DFT results

Compound & Method & Remark & Result \\
\hline
the reaction Si3H8* → SiH3SiH2SiH2* + H* on Ni/Si-terminated NiSi(111) & optB88-vdW//rev-vdW-DF2 & the same calculation in rev-vdW-DF2 missed its lab check & energy barrier for the surface reaction from the adsorbed initial state 0.15 eV; saddle-point energy with respect to the gaseous reactant -0.52 eV \\
the reaction CH2CO* → CH2* + CO* on Si-terminated CoSi2(111) & RPBE//rev-vdW-DF2 & - & energy barrier for the surface reaction from the adsorbed initial state 1.02 eV; saddle-point energy with respect to the gaseous reactant 0.10 eV \\
surface reaction SiHI* → SiH* + I* on the Si-terminated MnP-type RhSi(011) surface (axes b < a < c) & rev-vdW-DF2 & this method missed its lab check & energy barrier for the surface reaction from the adsorbed initial state 0.28 eV \\
breakdown of RuH(PF$_2$) already adsorbed on ruthenium (0001) into RuH* and PF$_2$* & optB88-vdW//rev-vdW-DF2 & the same calculation in rev-vdW-DF2 missed its lab check & energy barrier for the surface reaction from the adsorbed initial state 0.47 eV \\
Si$_3$H$_8$(ads) → SiH$_3$SiH$_2$(ads) + SiH$_3$(ads) on hexagonal MoSi$_2$(10$\bar{1}$1) (Si termination) & r²SCAN+rVV10//rev-vdW-DF2 & the same calculation in rev-vdW-DF2 missed its lab check; a lower path, on which other bonds change too, may exist; further bonds break past the saddle & energy barrier for the surface reaction from the adsorbed initial state 1.08 eV; saddle-point energy with respect to the gaseous reactant 0.60 eV \\
breakdown of MoO$_2$(C$_2$H$_4$)F already adsorbed on molybdenum (110) into MoO$_2$F* and C$_2$H$_4$* & optB88-vdW//rev-vdW-DF2 & the same calculation in rev-vdW-DF2 missed its lab check & energy barrier for the surface reaction from the adsorbed initial state 0.49 eV \\
breakdown of CH$_3$N(CH)NH$_2$ already adsorbed on cobalt (0001) into CH$_3$NCH* and NH$_2$* & optB88-vdW//rev-vdW-DF2 & the same calculation in rev-vdW-DF2 missed its lab check & energy barrier for the surface reaction from the adsorbed initial state 0.34 eV \\
elementary step cyclo[CCH$_2$CH$_2$CHCHCH$_2$CHCH]* → cyclo[CCCH$_2$CH$_2$CHCHCH$_2$CH]* + H* on the Rh(211) surface & optB88-vdW//rev-vdW-DF2 & the same calculation in rev-vdW-DF2 missed its lab check & energy barrier for the surface reaction from the adsorbed initial state 0.72 eV \\